bare rutile-phase SnO₂ (110) substrate, F atom (in F5Mo; bonded to Mo; F-Mo 1.85 Å) of reacted MoF6 (split into F5Mo (on O and Sn) and F (on Sn)), coverage 0.78 per nm² by HSE06 ΔSCF on r2SCAN+rVV10 geometries (remark: its lab check passed, but had no case like this; other products may be lower; less sure, as electrons probably drifted into a level that the hole pulls down) => F 1s BE (vs. E_vac of the adsorbate-free surface, one-point calibration to experiment) 691.41 eV
gaseous Nb(NtBu)(OH)2, name: (tert-butylimido)dihydroxoniobium by G0W0@ωB97X-D3(BJ)//ωB97X-D3(BJ) (remark: not checked against measurements) => vertical ionization energy from occupied level 1 (counted from the HOMO, degenerate levels as one) 7.2 eV, vertical ionization energy from occupied level 2 (counted from the HOMO, degenerate levels as one) 9.1 eV, vertical ionization energy from occupied level 3 (counted from the HOMO, degenerate levels as one) 9.4 eV, vertical ionization energy from occupied level 4 (counted from the HOMO, degenerate levels as one) 11.5 eV, vertical ionization energy from occupied level 5 (counted from the HOMO, degenerate levels as one) 11.8 eV, vertical ionization energy from occupied level 6 (counted from the HOMO, degenerate levels as one) 12.1 eV
dissociation of adsorbed SiH₂I₂ into adsorbed SiH₂I and adsorbed I on Ni-terminated δ-Ni₂Si(100), axes ordered b < a < c, at a CO precoverage of 5.7 nm⁻², 1.05 nm² cell by harmonic transition-state theory on RPBE//rev-vdW-DF2 (remark: the layer rearranges into a higher form than its reference, and a lower one may exist; it may split as it lands) => log10 k_fwd (s⁻¹) at 200 °C 6.1, log10 k_fwd (s⁻¹) at 300 °C 7.3, log10 k_fwd (s⁻¹) at 400 °C 8.1
monoclinic HfO2 (space group P21/c), vacancy of Hf next to interstitial H, net spin 0 μB at charge +1 and 1 μB at charge 0, in a metastable form at charge 0 by DD-r2SCAN (remark: a lower electronic state was found; the carrier changes its orbital on the way; one vibration describes it poorly; the host also self-traps holes; such barriers missed their lab check, and real ones can be far lower) => classical h⁺ capture barrier (CCD curve crossing, q_initial = 0) 0.08 eV, hole capture barrier from Marcus theory (initial charge state 0) 0.15 eV
first activated complex formed as HBr splits the gallium–arsenic bond of GaCl₂(H₂O)-AsH₂ (a cluster mimicking GaAs) in aqueous solution, 3 further explicit waters, etchant at 1 mol/L, its parts already together, a path on which the metal first binds the new group; at this point: Ga-Br forms, Ga-O breaks and H transfer by ωB97M-V/SMD//B3LYP-D4 => WBI(Ga–As_leaving) 0.96, IAO atomic charge at the Ga centre 0.56 e, leaving As atom charge (IAO) -0.08 e, bond order (Wiberg) of the nascent Ga–Br bond 0.56
rhenium diffusing through bulk molybdenum by DFT (PBEsol) (remark: the same calculation in r2SCAN missed its lab check) => Em(Re_Mo–V_Mo) 1.49 eV
amorphous GeS2, reaction S-S + CH3OH → S-OCH3 + H-S of one molecule with one S-S bond, at one 2.06 Å bond picked for a low transition state, with the attacked S bonded to 1 S and 1 Ge, and the leaving S to 1 S and 1 Ge at an angle of 100° to the bond by rev-vdW-DF2 on r2SCAN+rVV10 geometries (remark: the same calculation in r2SCAN+rVV10 missed its lab check on reaction energies; a learned potential made the glass; other bonds change too) => net reaction energy E_rxn (reference: molecule in vacuum and empty glass matrix, negative values favorable) 1.08 eV
the reaction Al(C2H5)2Cl* → Al(C2H5)Cl* + C2H5* on Al-terminated NiAl(100) by optB88-vdW//rev-vdW-DF2 (remark: the same calculation in rev-vdW-DF2 missed its lab check) => energy barrier for the surface reaction from the adsorbed initial state 0.20 eV, TS energy vs. gas-phase reactant -1.94 eV
OH-terminated α-cristobalite SiO₂(101) with 4.9 OH nm⁻² as single silanols, reaction O-H* + Ti(NEtMe)4 → O-Ti(NEtMe)3* + HNEtMe (first ligand exchange), 1.63 nm² cell by r2SCAN+rVV10 (remark: the saddle covers only a later part of the step) => Δμ⊥ per cell (TS minus unreacted surface, positive toward vacuum) 0.89 e Å
In-Ga-Zn oxide (amorphous, 3:2:1 metal atomic ratio), O atom (bonded to 3 In and 1 Ga; to 2 In and 1 Ga without the defect; 2.96 Å from the defect) at interstitial H (charge -1; as a hydroxyl; nearest metals Ga at 2.6 Å, Ga at 2.6 Å, In at 2.6 Å, Ga at 2.6 Å and In at 2.7 Å) by r2SCAN meta-GGA (remark: such values missed their lab check; a learned potential made the glass; it may ionize in a larger cell; metals trap two of the electrons, and in HSE06 such forms are almost never as stable as charge +1) => ¹⁷O quadrupole coupling constant (C_Q) 3.16 MHz, asymmetry ηQ of the quadrupole coupling tensor 0.48
ordered Hf₀.₅Zr₀.₅O₂ (space group Pc, No. 7), (La_{Zr} + W_{Hf}) complex, polar orthorhombic phase, Hf and Zr in alternate (001) planes, charge -2, spin 3/2, about C1 symmetry, nucleus: Zr with 7 O at 2.05 to 2.22 Å, 3.48 Å from the atom with the most spin by HSE06 hybrid DFT (remark: hardly checked against measurements for such a metal; the isotropic part is numerically unsure by about 3 MHz; the isotropic part lacks core polarization) => a_iso(⁹¹Zr) -4.84 MHz
Al substitutional at the S site of freestanding single-layer 1T-HfS₂ by HSE06 hybrid DFT (remark: a shallow level, mostly set by the cell's size; depends on the cell's size; such values missed their lab check) => (+1/0) charge transition level above the VBM 1.93 eV, donor ionization energy (+1/0) 0.25 eV, (+1/0) transition level referenced to vacuum -5.13 eV
Ni3Al (space group Pm-3m), randomly placed Ni atoms on Al sites, 12.0 per 100 lattice sites, or 48% of the Al sites, begun with parallel moments by r2SCAN on PBEsol geometries (remark: any ferromagnetism of this host is weak, and may not be real; this functional tends to overestimate metals' moments) => DOS at EF 0.95 states/(eV atom)
the reaction CH3CH(CH3)OH* → CH3CH(CH2)OH* + H* on Ru(0001) precovered with 9.8 O per nm², 1.02 nm² cell by harmonic transition-state theory on optB88-vdW//rev-vdW-DF2 (remark: the same calculation in rev-vdW-DF2 missed its lab check on clean surfaces' barriers; the barrier may be too high, as the path starts above the reactants' lowest state; any barrier to entering the layer is left out; may be too fast, as any rise to the separated fragments isn't counted) => log₁₀ of the reaction probability per gas-surface collision at 300 °C, without blocking by the layer -2.4
Co/Si-terminated CoSi₂(110) with adsorbed CH₃C(O)CC(CH₃)O by optB88-vdW//rev-vdW-DF2 (remark: the same calculation in rev-vdW-DF2 missed its lab check; the surface itself rearranges) => formation energy referenced to gas-phase CH₄, H₂O and H₂ 3.80 eV
4H-carborundum, carbon-site boron complexed with silicon-site vanadium, 4H polytype, charge -1, spin 1/2, on the quasi-cubic site of C and the quasi-cubic site of Si, about Cs symmetry, nucleus: C with 3 Si at 1.85 to 1.87 Å and 1 V at 1.97 Å, 1.97 Å from the atom with the most spin by HSE06 hybrid DFT (remark: a mean over unlike nuclei or directions; sensitive to the k-mesh) => ¹³C Fermi contact term a -19.3 MHz, dipolar ¹³C hyperfine coupling constant T (A∥ = a_iso + 2T) -0.89 MHz, net unpaired spin inside the atomic Voronoi polyhedron -0.012 electrons, atomic s spin population ρs (PAW sphere) -0.003 electrons, integrated p spin density inside the atomic PAW sphere -0.018 electrons
In-Ga-Zn oxide (amorphous, 1:4:1 metal atomic ratio), Ga atom (bonded to 4 O; 3.40 Å from the defect) at an O vacancy with one H 2.6 Å away (charge -1; as H on metal; the missing O was bonded to 1 In and 2 Ga; the metals nearest to the vacant site are Ga at 1.4 Å, In at 1.9 Å, Ga at 2.1 Å, Zn at 3.1 Å and Ga at 3.4 Å) by LAK on r2SCAN geometries (remark: such values missed their lab check; a learned potential made the glass; metals trap two of the electrons, and in HSE06 such forms are almost never as stable as charge +1) => C_Q(⁷¹Ga) 22.8 MHz
TS1 of SiH₃-GeH₃ + H2O (Si–Ge scission, NH₃-assisted, aqueous, SiGe cluster model), 3 further explicit waters, etchant at 1 mol/L, direct path with no adduct; at this point: Si-O forms, Si-Ge breaks and H transfer by ωB97M-V/SMD//B3LYP-D4 => WBI(Si–Ge_leaving) 0.74, IAO atomic charge at the Si centre 0.68 e, leaving Ge atom charge (IAO) 0.01 e, bond order (Wiberg) of the nascent Si–O bond 0.36
amorphous ternary oxide containing indium and zinc in a mole ratio of 1 to 5, O atom (neighbours Zn at 1.86 Å (which has 3 O), Zn at 1.95 Å (4 O), Zn at 2.14 Å (4 O), In at 2.17 Å (5 O); 2.46 Å from the defect) at an O vacancy (charge +2; the missing O was bonded to 1 In and 3 Zn; nearest metals Zn at 2.0 Å, Zn at 2.2 Å, Zn at 2.5 Å, In at 2.6 Å and In at 3.3 Å) by LAK on r2SCAN geometries (remark: such values missed their lab check; a learned potential made the glass) => ¹⁷O quadrupole coupling constant (C_Q) 2.95 MHz, asymmetry ηQ of the quadrupole coupling tensor 0.30
OH/H-terminated Ge(100)-(2×1) (one of each per dimer, all OH on the same side of the dimer row), band of the bend of OH bonded to Ge and Hf (the lower in wavenumber of 2 such; one mode per cell) at the reacting site after the step O-H* + HfCl4 → O-HfCl3* + HCl, 1.3 nm² cell by DFT (PBEsol) (remark: not checked against measurements; the product may have lower forms) => integrated IR absorption intensity per cell, polarised along the surface normal 1.2 km/mol
(0001) surface of β-Si₃N₄ bearing 6.0 NH₂ and 6.0 NH per square nanometer, band of the N-H stretch of weakly hydrogen-bonded NH bonded to two Si (2 modes per cell) at the reacting site before the step Ru(dmbd)(CO)3 → Ru(dmbd)(CO)2* + CO (dmbd = 2,3-dimethylbutadiene), 1.5 nm² cell by rev-vdW-DF2 (remark: not checked against measurements) => integrated IR absorption intensity per cell, polarised along the surface normal 25 km/mol
C-doped InAlP₂ (P-4m2, 6.25% of In sites substituted, 6.8×10²⁰ cm⁻³), ordered alloy, periodic array of neutral dopants, at the undoped r2SCAN lattice, site symmetry m, no spin-orbit coupling by r2SCAN meta-GGA (remark: not checked against measurements; another form is close in energy, and other methods may prefer it) => C character of the CBM 1.3 %, CBM spin splitting (minority − majority) -0.012 eV
O vacancy near the (11̄00)-oriented 4H-SiC/SiO₂ interface, 2.0 Å into the amorphous SiO2 from interface 1, at a site bonded to 2 Si, Fermi level at the VBM of 4H-SiC, against O2 molecules by HISS (remark: one site in one model; a nearby site is lower; a lower state of another sort isn't counted; not checked against measurements) => formation energy of the defect with charge q = 0 5.65 eV, formation energy of the defect with charge q = -2 14.47 eV
bond scission in Ir(CH₂CHCH₂)₃* to give Ir(CH₂CHCH₂)₂* and CH₂CHCH₂* on Ir(111) with a pre-existing NH adlayer of density 5.6 nm⁻², 1.61 nm² cell by harmonic transition-state theory on optB88-vdW//rev-vdW-DF2 (remark: the same calculation in rev-vdW-DF2 missed its lab check on clean surfaces' barriers; the layer has a lower arrangement that the search missed; the search may have missed a lower arrangement of the layer; any barrier to entering the layer is left out; no saddle, and the path may rise further; may be too fast, as any rise to the separated fragments isn't counted) => log₁₀ of the reaction probability per gas-surface collision at 300 °C, without blocking by the layer -4.6
(110)-oriented GaP surface, otherwise free of adsorbates, reaction SH* → S* + H* (decomposition of an adsorbed fragment; the group's H moves to a surface P atom that is three or more bonds from its site, and its S atom bonds to a surface Ga atom that is two bonds from its site) at two bonded surface atoms (Ga-SH and P-H), 1.25 nm² cell by RPBE//r2SCAN+rVV10 (remark: not checked against measurements) => ΔEr 0.71 eV, reaction energy (to the product, at the best site found) 0.46 eV
aluminium nitride, Ti_{Al}, charge -1, 2 unpaired electrons by r2SCAN + T-matrix (remark: not checked against measurements; the defect's scattering is probably a little low; a charged defect's resonance can depend on the cell's size; leaves out scattering by the defect's spin or reorientation) => f_res,min from the phonon scattering phase shifts, sharp or broad resonance 3.7 THz
F-doped ML MoS₂, 2.9 nm⁻² of F on S sites, recoil ejection of MoF from the surface, kick along the outward normal to the group MoF as a whole with ligands that it shared with its neighbours, which has 3 Mo-S, 2 Mo-F and 1 F-Mo bonds to the surface and whose Mo lies 1.51 Å below the highest atom, 1.40 nm² cell at 0 K by RPBE on r2SCAN geometries (remark: not checked against measurements) => single-point removal energy of neutral MoF with no geometry optimization 7.19 eV
substitutional F on the O site in amorphous Ga-Zn-O (Ga:Zn = 2:1), at an O site originally bonded to Ga at 1.82 Å, Ga at 1.84 Å, Zn at 1.95 Å by DD-PBE0 (remark: a learned potential made the glass; not checked against measurements; one site in one model; a lower form exists; includes a lasting rearrangement of the glass) => Fermi level, counted upwards from the conduction band minimum, at which the ion takes two electrons and parts into a neutral O vacancy and a distant ion (charge +1) -0.78 eV
a free-standing (-111) film of 6 cation layers cut from monoclinic (P21/c) ZrO2, 2×1 cell, bare, doped with 2 Y for Zr and 1 O vacancy per 89 Å² cell, dopants in the second cation layer by PBEsol on r2SCAN+rVV10 geometries (remark: the same calculation in r2SCAN+rVV10 missed its lab check; includes a move of the O vacancy to the surface) => E_seg(Y) relative to the slab's central layers (negative means segregation is preferred) -0.284 eV per Y
cubic dysprosium(III) oxide, Arᵢ by r2SCAN meta-GGA (remark: the spin is unsure; a lower state may be missing; 4f moments left out) => unpaired-spin count for q = 0 0.0, unpaired-spin count for q = -1 1, local magnetic moment on the Ar atom in charge state -1, within its PAW sphere 0.00 μB
wurtzite GaN (space group P63mc), Cd on Ga's site next to Zn on Ga's site, charge 0, spin 1, about C1 symmetry, nucleus: Ga with 4 N at 1.93 to 1.95 Å, 4.8 Å from the atom with the most spin by PBEsol on HSE06 geometries (remark: the isotropic part lacks core polarization) => isotropic hf interaction constant a of ⁶⁹Ga -19.2 MHz, anisotropic part (A∥ − a_iso)/2 of the ⁶⁹Ga hyperfine interaction 0.65 MHz
amorphous InGaZnO4 (cooled at 3 K/ps), O atom (bonded to 1 Ga and 2 Zn; to 2 Ga and 2 Zn without the defect; 3.71 Å from the defect) at an O vacancy holding two H (charge +2; as one H on metal and a hydroxyl; the missing O was bonded to 2 In and 2 Zn; nearest metals In at 2.1 Å, In at 2.1 Å, Zn at 2.2 Å, Zn at 2.5 Å and Ga at 3.4 Å) by HSE06 on r2SCAN geometries (remark: such values missed their lab check; a learned potential made the glass) => ¹⁷O quadrupole coupling constant (C_Q) 4.81 MHz